{"formula": "Si₄₀O₄₀N₁₈C₁₀H₁₄ model of amorphous SiOCN with 11 at.% hydrogen", "case": "reaction Si-C + CH3OH → Si-OCH3 + H-C of one molecule with one Si-C bond, at one 1.86 Å bond picked as typical, with the attacked Si bonded to 2 O, 1 N and 1 C, and the leaving C to 2 H and 2 Si at angles of 109°, 110° and 112° to the bond", "xc": "PBE0-D3(BJ) on r2SCAN+rVV10 geometries", "remark": "not checked against measurements; the glass is a bond-switching model", "energy of the molecular precursor state relative to the gas-phase molecule plus the empty glass [eV]": -0.80}
{"formula": "hydroxylated bixbyite Y₂O₃(111), with 3.1 bridging OH per nm²", "case": "reaction OH* + MeOH → OMe* + H2O (surface group's replacement), 1.94 nm² cell", "xc": "HSE06-D3(BJ)//r2SCAN+rVV10", "remark": "not checked against measurements", "energy change on reactant adsorption (adsorbed minus separated) [eV]": -1.19}
{"formula": "bare 4H-SiC(11-20)", "case": "surface Si atom (bonded to 3 C, and to C of the adsorbate; 0.1 Å above the adsorbate-free surface's top heavy atom) beside reacted InMe3 (split into CH3In (on C and Si), CH3 (on Si) and CH3 (on C)), coverage 0.93 per nm²", "xc": "r2SCAN+rVV10", "remark": "other products may be lower", "shortest Si–C bond length [Å]": 1.84, "largest bonded Si–C distance [Å]": 1.93, "silicon–carbon bond distance to the adsorbate [Å]": 1.89}
{"formula": "the reaction Ir(MeCp)(cod)* → Ir(cyclo[C(CH2)CHCHCHCH])(cod)* + H* on Ir(111) precovered with 5.0 O per nm²", "case": "1.61 nm² cell, cod: 1,5-cyclooctadiene", "xc": "rev-vdW-DF2", "remark": "this method missed its lab check on clean surfaces' barriers; any barrier to entering the layer is left out", "transition-state energy relative to the gas-phase reactant [eV]": -0.79}
{"formula": "polar orthorhombic (Pca21) HfO2 with Y on 6.25% of the cation sites and compensating vacancies on 1.56% of the O sites", "case": "(111) film at +2% biaxial strain, one quasi-random Hf30Y2O63 cell, uniform polarization reversal with the polar and spacer layers swapping roles", "xc": "HSE06 on r2SCAN+rVV10 geometries", "remark": "another path to the same state is lower", "theoretical band gap (at the transition state) [eV]": 5.14}
{"formula": "cleavage of the Ge–O bond by aqueous F⁻ in the Ge(OH)-OGeOH cluster model of GeO", "case": "3 further explicit waters, etchant at 1 mol/L, associative path", "xc": "PBE0-D3(BJ)/SMD//B3LYP-D4", "remark": "this method missed its lab check; no saddle was found, so a constrained structure stands in for it; in ωB97M-V/SMD it lies below a neighboring minimum, so is no barrier from that side", "ΔG‡(TS1) vs. separated reactants (Ge–O formation, 25 °C) [kJ mol⁻¹]": 21.8}
{"formula": "the reactant complex of the gas-phase insertion W(CH3)6 + SiH2 → W(SiH2CH3)(CH3)5", "case": "singlet", "xc": "ωB97M-V//ωB97X-D3(BJ)", "remark": "not checked against measurements", "enthalpy change from the free reactants at 298 K [kJ mol⁻¹]": -29.5}
{"formula": "θ-Al2O3", "sg": "C2/m", "case": "Mg on Al's site next to Si on Al's site, charge -1, spin 1/2, on the Al site with 4 O at a mean 1.77 Å and the Al site with 6 O at a mean 1.93 Å, about C1 symmetry, nucleus: O with 1 Si at 1.77 Å and 3 Al at 1.96 to 2.03 Å, 1.77 Å from the atom with the most spin", "xc": "r2SCAN on HSE06 geometries", "remark": "this charge is never the stable one; in a test radical the isotropic part was over 25% off the all-electron value", "isotropic part of the ¹⁷O hyperfine tensor [MHz]": -118, "¹⁷O dipolar hyperfine coupling T (A∥ = a_iso + 2T) [MHz]": -9.90}
{"formula": "reaction Ni(tmeda)Cl2* → Ni(tmeda)Cl* + Cl* on Ni/Si-terminated NiSi(111) precovered with 5.2 CH3 per nm²", "case": "1.54 nm² cell, tmeda: tetramethylethylenediamine", "xc": "rev-vdW-DF2", "remark": "this method missed its lab check on clean surfaces' barriers; DFT didn't follow the whole path", "reaction barrier measured from the adsorbed reactant [eV]": 1.00, "transition-state energy relative to the gas-phase reactant [eV]": 0.39}
{"formula": "galena (PbS)", "sg": "Fm-3m, cubic", "case": "Au in an interstitial position", "xc": "r2SCAN+rVV10 with HSE06 band edges + a hydrogenic model with r2SCAN's band mass", "remark": "a lower state may be missing; spin-orbit coupling matters here, and is left out; less sure for a partly filled d or f shell; this method missed its lab check", "ε(0/+) − E_v [eV]": 0.80, "E_c − ε(0/+) [eV]": 0.00}
{"formula": "hydroxylated (0001) slab of wurtzite ZnO (bridging OH: 5.6 nm⁻²)", "case": "surface Zn atom (bonded to 3 O; 1.5 Å below the adsorbate-free surface's top heavy atom) beside reacted AlMe3 (split into C2H6Al (on O) and CH3 (on Zn)), coverage 0.92 per nm²", "xc": "r2SCAN ΔSCF on r2SCAN+rVV10 geometries", "remark": "its lab check passed, but had no case like this; the slab has an unscreened polarization field; the slab's own field lowers the top's lines by roughly 0.2 eV against the substrate's; other products may be lower", "ΔBE(Zn 2p3/2) vs. the substrate peak [eV]": 0.64, "initial-state Zn 2p3/2 chemical shift referenced to the substrate signal [eV]": 0.59}
{"formula": "α-GaN", "case": "K substituting for Ga, charge 0, spin 1, about Cs symmetry, nucleus: Ga with 4 N at 1.93 to 1.94 Å, 1.94 Å from the atom with the most spin, mean of 2 alike", "xc": "DD-PBE0 on HSE06 geometries", "nuclear quadrupole coupling constant (NQCC) of gallium-69 [MHz]": 17.5, "site spin magnetisation (Voronoi-cell integration) [electrons]": -0.007}
{"formula": "alpha-Ge", "case": "complex of Sb at a substitutional site and B at a substitutional site, at the measured lattice, charge 0, C3v symmetry, local vibrational mode: the highest of 2, 2-fold degenerate", "xc": "r²SCAN", "harmonic vibrational frequency shift on substituting ¹⁰B for the defect's ¹¹B [1/cm]": 24.9}
{"formula": "baddeleyite-type HfO₂", "case": "complex of Cu in an interstitial position and Sc substituting for Hf, charge +1, spin 1/2, about C1 symmetry, nucleus: O with 1 Cu at 1.91 Å, 2 Hf at 2.11 to 2.18 Å and 1 Sc at 2.21 Å, 1.91 Å from the atom with the most spin", "xc": "PBEsol on HSE06 geometries", "isotropic part of the ¹⁷O hyperfine tensor [MHz]": -35.7, "¹⁷O dipolar hyperfine coupling T (A∥ = a_iso + 2T) [MHz]": -18.2, "electric quadrupole interaction constant eQV_zz/h of O-17 [MHz]": -3.81, "site spin magnetisation (Voronoi-cell integration) [electrons]": 0.111}
{"formula": "the aqueous cleavage of the Ti-O bond of TiF3-OTi(OH)3 (a cluster model of TiO2) by H3PO4", "case": "3 further explicit waters, etchant at 1 mol/L, a path on which the metal first binds the new group", "xc": "ωB97M-V/SMD//B3LYP-D4", "remark": "this method missed its lab check; includes the metal's uptake of water; the metal may hold too few waters; forms with a further bridge, which can be much lower, were left out", "ΔG_RC relative to isolated reactants (T = 25 °C) [kJ mol⁻¹]": -41.7, "ΔG‡(TS1) vs. separated reactants (Ti–O formation, 25 °C) [kJ mol⁻¹]": -19.3, "relative Gibbs energy of intermediate 1 (bond intact, new group other than H2O on the metal center, 25 °C, separated reactants = 0) [kJ mol⁻¹]": -64.4, "G_rel of the 2nd TS (H transfer, 25 °C, reference: reactants at infinite separation) [kJ mol⁻¹]": -29.8, "ΔG(IM2) relative to isolated reactants (bond unbroken, new metal-bound group other than H₂O, T = 25 °C) [kJ mol⁻¹]": -53.2, "G(TS3, Ti-O breaking) − ΣG(isolated reactants) at 25 °C [kJ mol⁻¹]": -14.1}
{"formula": "Sb-doped InGaZnO₄ (R3m, 11.1% of Ga sites substituted, 1.4×10²¹ cm⁻³)", "case": "crystal with Ga and Zn in separate layers, periodic array of neutral dopants, at the undoped r2SCAN lattice, site symmetry m, no spin-orbit coupling", "xc": "HSE06 on r2SCAN geometries", "remark": "not checked against measurements; another form is close in energy, and other methods may prefer it", "doping-induced valence band edge shift (aligned at the host cores) [eV]": 0.003, "Bloch spectral weight of the VB edge [%]": 97, "atom-projected weight of Sb at the valence band edge E_V [%]": 0.2}